A W(Hf)-Ga(Hf) pair in HfZrO4 (space group Pc, No. 7) (ordered phase of the alloy, minimum-energy defect configuration at each q) was studied in HSE06 (remark: not checked against measurements), where its defect relaxation volume in charge state +1 at E_F = E_VBM equals -5.5 Å³, its relaxation volume (charge state +1, electron reservoir at the CBM) equals -3.7 Å³, its ∂E^f/∂ε_biax, (001) plane, tensile ε > 0, q = +1, E_F = VBM equals 62 meV/% and its rate of change of formation energy with axial tensile strain, stress applied along [100] only, charge +1, electron chemical potential at the valence band maximum equals -48 meV/%.
An O atom (bonded to 2 In and 1 Zn; to 2 In and 2 Zn without the defect; 1.32 Å from the defect) at interstitial H (charge -1; as a hydroxyl; nearest metals Ga at 2.3 Å, Zn at 2.4 Å, In at 2.7 Å, Zn at 2.8 Å and In at 2.9 Å) in amorphous 5:1:3 indium-gallium-zinc oxide was studied in LAK on r²SCAN geometries (remark: such values missed their lab check; a learned potential made the glass; it may ionize in a larger cell; metals trap two of the electrons, and in HSE06 such forms are almost never as stable as charge +1; includes a lasting rearrangement of the glass), where its ¹⁷O quadrupolar coupling constant C_Q equals -2.77 MHz.
Within G0W0@ωB97X-D3(BJ)//ωB97X-D3(BJ), gaseous SiF(SH) (name: fluoro(sulfanyl)silicon) (remark: not checked against measurements) is found to have a binding energy of occupied level 8, counted from the highest, with levels of like energy grouped of 23.2 eV and a binding energy of occupied level 9, counted from the highest, with levels of like energy grouped of 37.1 eV.
Interstitial B in rutile GeO2 (space group P42/mnm) (charge +3, no free-carrier scattering, averaged over directions) was studied in PBEsol (partly with r²SCAN force constants) + T-matrix and Boltzmann transport (remark: the same calculation in r2SCAN missed its lab check on dopants that give free carriers; the defect's scattering is probably a little low), where its κ_L at 300 K with 1 × 10¹⁷ defects/cm³ equals 44.9 W m-1 K-1, its phonon thermal conductivity at 300 K and a defect density of 1 × 10¹⁸ cm⁻³ equals 44.7 W m-1 K-1, its lattice thermal conductivity at 300 K for a defect concentration of 1 × 10¹⁹ cm⁻³ equals 43.0 W m-1 K-1, its κ_latt(300 K) at a defect concentration of 1×10²⁰ cm⁻³ equals 32.6 W m-1 K-1 and its lattice thermal conductivity (LTC) with 1 × 10^21 defects/cm^3 at T = 300 K equals 14.9 W m-1 K-1.
Within HSE06 ΔSCF on r²SCAN+rVV10 geometries, an N atom (in C7H11NZr; bonded to 2 C and Zr; accepting an H bond from O) of the adsorbed product of the step O-H* + O-Zr(C5H5)(NMe2)2* → (O)2Zr(C5H5)(NMe2)* + HNMe2 (earlier: ZrCp(NMe2)3 binds at O-H and loses NMe2 as HNMe2) on amorphous SiO2 with 4.1 OH groups/nm² (adsorbed at an areal density of 0.69/nm²) (remark: not checked against measurements; one small patch, and a learned potential made the glass; the surface is metastable, as it has a lower form; the product may have lower forms) is found to have a N 1s BE shift relative to the average over 3 N atoms with 2 C and one Zr neighbor in free ZrCp(NMe2)3 molecules of 1.12 eV.
The etch step (*N)2(*NH)Si(NH2) + HI(g) → (*N)2(*NH)SiI + NH3(g) (HI replacing NH2) on β-Si3N4(0001) terminated with 6.0 NH2/nm² and 6.0 NH/nm² (periodic surface cell, 1.50 nm² in area) was studied in transition-state theory on rev-vdW-DF2//r²SCAN+rVV10 (remark: r2SCAN+rVV10 missed its lab check on barriers; a higher saddle may lie on the way; the saddle covers only a later part of the step; the saddle may be that of another motion), where its common logarithm of the elementary-step rate constant in s⁻¹ at 25 °C, referenced to the adsorbed state equals -16.6, its common logarithm of the elementary-step rate constant in s⁻¹ at 250 °C, referenced to the adsorbed state equals -3.5 and its common logarithm of the elementary-step rate constant in s⁻¹ at 600 °C, referenced to the adsorbed state equals 3.5.
Within RPBE on r²SCAN geometries, Mn diffusion by exchange with a vacancy in RuTi (space group Pm-3m, No. 221) (at a Ti lattice site with a paired Ti vacancy, rich limits bounded by the pure elements or by spontaneously forming vacancies, no competing compounds included) (remark: the same calculation in r2SCAN missed its lab check; may not be converged with the cell's size; an upper bound; a lower path may be missing; diffusion in real samples may be far faster) is found to have a Ru-rich activation energy for diffusion via equilibrium vacancies of 4.53 eV and a Ti-rich activation energy for diffusion via equilibrium vacancies of 6.01 eV.
Within PBEsol, BeSe (space group F-43m, No. 216) (tensile loading in the [100] direction, uniaxial stress state) is found to have a σ_true (tension, ε = 15%) of 16.0 GPa, a σ_true (tension, ε = 17.5%) of 18.5 GPa, a σ_true (tension, ε = 20%) of 20.9 GPa, a σ_true (tension, ε = 22.5%) of 23.1 GPa, a σ_true (tension, ε = 25%) of 25.2 GPa and a σ_true (tension, ε = 27.5%) of 27.1 GPa.
Within ωB97M-V/SMD//B3LYP-D4 with 12 explicit outer waters, [WO(C7H4O3)(OH)2(H2O)](aq) (octahedral, singlet, ligand bound by 1 carboxyl O and 1 phenolic O; ligand, in any protonation state: salicylate) is found to have a net IAO charge on the outer-sphere waters of 0.19 e.
Within PBEsol (partly with r²SCAN force constants) + T-matrix and Boltzmann transport, In(C) in beta-SiC (within the relaxation time approximation at 300 K, 1 × 10^20 defects per cm^3, each with charge +1 and 2 unpaired electrons, no scattering by free carriers) (remark: the same calculation in r2SCAN missed its lab check on dopants that give free carriers; the defect's scattering is probably a little low; leaves out scattering by the defect's spin or reorientation; may not be converged in the phonon mesh; rough, as its electronic state depends on the k-points) is found to have a 50% accumulation frequency of the lattice thermal conductivity of 3.6 THz and a phonon mean free path Λ corresponding to a normalized cumulative thermal conductivity of 50% of 240 nm.
Within r²SCAN+rVV10//rev-vdW-DF2, the reaction SiBr2N(CH3)2* → N(CH3)2* + SiBr2* on Si-terminated Mo5Si3(110) (remark: not checked against measurements) is found to have a reaction energy E_rxn, non-interacting separate adsorbates of -0.58 eV.
Within r²SCAN+rVV10 with PBEsol's Born charges and ε∞, RP Ca4Hf3O10 (single-domain (001) film, 0% epitaxial strain, P21/c phase, parent Ruddlesden-Popper axes a ≤ b, T = 0 K, fixed strain) (remark: not checked against measurements; the Ruddlesden-Popper cell can't hold tilts that may lower it) is found to have an average static dielectric constant of 22.3, a static dielectric constant ε_s normal to the film plane of 21.3, a total (electronic + ionic) dielectric constant along a of 22.8, a b-axis static k value of 22.8 and a c-axis static dielectric constant of 21.3.
an intact Si–Si bond near the interface between SiO2 and relaxed Si0.5Ge0.5(001) (0.7 Å into the Si0.5Ge0.5 from interface 2, total charge 0, reaction: Si-Si + H2 → Si-H + H-Si) was studied in r²SCAN + harmonic transition-state theory (remark: one path at one site in one model; only H's modes are counted; no tunnelling; not checked against measurements), where its hydrogen-to-deuterium isotope effect on the forward reaction rate at 125 °C equals 2.4, its hydrogen-to-deuterium isotope effect on the forward reaction rate at 400 °C equals 2.2, its kinetic isotope effect on the reverse rate constant, k_H/k_D, at 125 °C equals 2.1 and its kinetic isotope effect on the reverse rate constant, k_H/k_D, at 400 °C equals 1.7.
Within r2SCAN, a suspended 1.06 nm diameter [100]-oriented nanowire of Os2Al3 (space group I4/mmm, No. 139) (20 atoms/cell, cell formula Al12Os8) (remark: magnetic here, unlike the bulk, perhaps spuriously; functionals differ widely on its moments) is found to have a max. site magnetic moment of 0.83 μB, a lowest signed atom-resolved magnetic moment (positive along the largest moment) of -0.02 μB and a net magnetic moment per 20-atom cell (sum of atomic moments) of 1.67 μB.
Within HSE06, the F dopant at the O site of amorphous Ga-Zn-O with cation ratio Ga:Zn = 1:5 (at an O position whose bonds measured 1.80 and 1.82 Å to Ga and 1.96 Å to Zn before the defect was introduced) (remark: a learned potential made the glass; not checked against measurements; one site in one model; includes a lasting rearrangement of the glass) is found to have a Fermi level, counted upwards from the conduction band minimum, at which the ion takes two electrons and parts into a neutral O vacancy and a distant ion (charge +1) of 0.39 eV.
A N(O)-Ca(Hf) pair in monoclinic HfO2 (space group P21/c, No. 14) (charge -2, spin 1/2, on the O site with 4 Hf at a mean 2.20 Å, about C1 symmetry, nucleus: Hf with 6 O at 2.08 to 2.24 Å and 1 N at 2.19 Å, 2.19 Å from the atom with the most spin) was studied in HSE06 (remark: the isotropic part lacks core polarization), where its isotropic hyperfine coupling constant of ¹⁷⁷Hf equals -20.7 MHz and its dipolar ¹⁷⁷Hf hyperfine coupling constant T (A∥ = a_iso + 2T) equals -0.96 MHz.
Within CCSD(T)//ωB97X-D3(BJ), the gas-phase ion-pair formation e⁻ + Mg(NH2)(NHtBu) → Mg(NHtBu)⁺ (rearranged) + NH2⁻ + e⁻ (remark: not checked against measurements) is found to have a reaction threshold energy from thermochemistry at 0 K of 9.51 eV.
S on O's site near the interface of amorphous HfO2 on monolayer MoS2 (5.5 Å into the amorphous HfO2 from interface 2, at a site bonded to 3 Hf) was studied in r²SCAN+rVV10 (remark: one site in one model; a metastable level in HSE06; the same calculation in HSE06 missed its lab check), where its thermodynamic charge transition level ε(+1/0) relative to the valence band maximum of monolayer MoS2 equals 0.96 eV.
Within r2SCAN, a Zn atom (bonded to 4 O at 1.94 to 2.00 Å) in amorphous In-Ga-Zn oxide (In:Ga:Zn = 1:3:2) (defect-free, quenched sample 8) (remark: such values missed their lab check; a learned potential made the glass; the sign means little, as η is near 1) is found to have a ⁶⁷Zn NMR quadrupolar coupling parameter C_Q of 6.9 MHz and a η_Q of 0.92.
Within LAK with a full core hole on r²SCAN geometries, an O atom (neighbours Zn at 2.01 Å (which has 4 O), Zn at 2.01 Å (4 O), In at 2.16 Å (5 O), In at 2.27 Å (6 O)) in non-crystalline In-Zn oxide of metal composition In:Zn = 1:5 (defect-free, melt-quenched sample 1, broadened by 1 eV, energy scale aligned to the experimental peak of ZnO) (remark: such values missed their lab check; a learned potential made the glass) is found to have an O K-edge absorption onset at a cross section of 0.25 Mb of 531.65 eV, an O K-edge XAS centroid (528–548 eV) of 538.22 eV, a position of the 1st of 2 absorption peaks at the O K edge of 533.8 eV and an O K-edge absorption peak energy (2nd of 2 peaks) of 536.8 eV.
An In atom (bonded to 5 O; to 6 O without the defect; 2.59 Å from the defect) at an O vacancy (charge +2; the missing O was bonded to 4 In; nearest metals In at 2.3 Å, In at 2.4 Å, In at 2.5 Å, In at 2.6 Å and Ga at 3.5 Å) in amorphous 3:1:2 indium-gallium-zinc oxide was studied in r2SCAN (remark: such values missed their lab check, which had only other elements; a learned potential made the glass), where its QCC C_Q for In-115 equals 214 MHz and its η_Q equals 0.49.
the Al(CH3)3···PH3 precursor complex on the gas-phase protolysis pathway to Al(CH3)2(PH2) + CH4 (in the singlet electronic state) was studied in ωB97X-D3(BJ), where its interatomic distance R(Al-C) for the bond cleaved during the reaction equals 1.97 Å, its Al-C MBO (bond broken on reaction) equals 1.03, its interatomic distance R(H-P) for the bond cleaved during the reaction equals 1.41 Å, its H-P MBO (bond broken on reaction) equals 0.96, its Al-P bond distance (bond that forms during the reaction) equals 2.56 Å and its bond order (Mayer) of the Al–P bond formed on going from reactants to products equals 0.39.
the reaction WOF* → WF* + O* on Si-terminated tetragonal WSi2(112) precovered with 9.6 O per nm² (1.24 nm² cell) was studied in harmonic transition-state theory on r²SCAN+rVV10//rev-vdW-DF2 (remark: the same calculation in rev-vdW-DF2 missed its lab check on clean surfaces' barriers; the surface itself rearranges; the layer rearranges into a higher form than its reference, and a lower one may exist; the layer has a lower arrangement that the search missed; the barrier may be too high, as the path starts above the reactants' lowest state; the saddle has no imaginary mode on a rigid slab; the search may have missed a lower arrangement of the layer; may include a further rebuilding of the surface; the barrier may be too low, as DFT didn't follow the whole path), where its decadic logarithm of the forward rate coefficient in s⁻¹ at 200 °C equals -9.8, its decadic logarithm of the forward rate coefficient in s⁻¹ at 300 °C equals -5.8 and its decadic logarithm of the forward rate coefficient in s⁻¹ at 400 °C equals -3.1.
Within binary-encounter-Bethe (BEB) theory on G0W0 levels//ωB97X-D3(BJ), gaseous ZnHBr (name: bromohydridozinc) (remark: not checked against measurements) is found to have a 100 eV total electron ionisation (EI) cross-section of 7.42 Å², a 200 eV total electron ionisation (EI) cross-section of 6.02 Å², a 500 eV total electron ionisation (EI) cross-section of 3.78 Å² and a 1000 eV total electron ionisation (EI) cross-section of 2.40 Å².